With HSE06, we obtain for ordered GaAs0.75Sb0.25 [P-4m2] a theoretical band gap of 1.0 eV. As measured, GaAs0.75Sb0.25 (alloy, F-43m) has a band gap of 1.08 eV (film, 300 K, photoemission).
With PET-MAD-S 1.6 (machine-learned potential), we obtain for Ga4AlN2As3 [Imm2] (remark: without LO-TO splitting) a top optical phonon of 533 cm-1.